DFT results

Mg$_3$NiO$_4$ [R$\bar{3}$m, No. 166] / r²SCAN+U+rVV10 (remark: the magnetic order is undecided) / maximum atomic magnetic moment μ$_{max}$: 1.69 μB / spontaneous magnetization: 0.32 T / energy of the lowest non-ferromagnetic order relative to the ferromagnetic state: 0.0 meV per magnetic atom
Mn$_6$Sb$_2$S$_9$ [P$\bar{3}$1m, No. 162] / r²SCAN+rVV10 / calculated bandgap: 1.37 eV
LiIn2GeAs [R3m] / r²SCAN+rVV10 / net magnetic moment μ: 0.00 μB/atom
chalcopyrite MgSnAs$_2$ / Boltzmann equation in r²SCAN+rVV10 / relative coherence contribution to the lattice thermal conductivity at 300 K (BTE, r2SCAN): 0.93 % / κ$_L$ anisotropy (max/min) at 300 K from the r²SCAN phonon BTE: 1.04 / κ$_{lat}$ along the lowest-conductivity axis (T = 300 K, BTE, r²SCAN): 12.90 W/mK / mean relative phonon linewidth at 300 K (BTE, r2SCAN): 0.77 % / mean phonon thermal conductivity κ$_{ph}$ at 300 K calculated using r2SCAN with van der Waals corrections: 13.1 W/mK